{"formula": "Ca2LaNbO6", "sg": "R3", "xc": "DFT-r2SCAN", "highest polar longitudinal frequency [cm-1]": 728}
{"formula": "monoclinic FeAs₂O₆", "sg": "C2/m", "xc": "r2SCAN+U and HSE06", "highest polar longitudinal frequency [cm-1]": 777}
{"formula": "orthorhombic K₃LiP₂O₇", "sg": "C222₁", "xc": "DFT-r2SCAN", "highest polar longitudinal frequency [cm-1]": 1181}
{"formula": "ilmenite-type MgSnO3", "sg": "R-3", "xc": "DFT-r2SCAN", "highest polar longitudinal frequency [cm-1]": 693}